Simulation summary

- Sn(NH3)Br2 (space group Cm): rev-vdW-DF2 net magnetic moment μ 0.00 μB/atom
- Mg2HgTe3 (space group P31): DFT (r2SCAN) net magnetic moment μ 0.00 μB/atom
- BaLa2S2F4 (space group I4/mmm): DFT (r2SCAN) net magnetic moment μ 0.00 μB/atom
- LiWSbO6 (space group Pbcn): DFT (r2SCAN) net magnetic moment μ 0.00 μB/atom
- W23Si44Bi8As2 (space group P4/mmm): DFT (r2SCAN) net magnetic moment μ 0.00 μB/atom
- Ta4N5 (space group I4/m): r2SCAN+rVV10 net magnetic moment μ 0.00 μB/atom
- SrCaVMoO6 (space group P42): DFT (r2SCAN) net magnetic moment μ 0.00 μB/atom
- Mg3Pb2 (space group R-3c): DFT (r2SCAN) net magnetic moment μ 0.00 μB/atom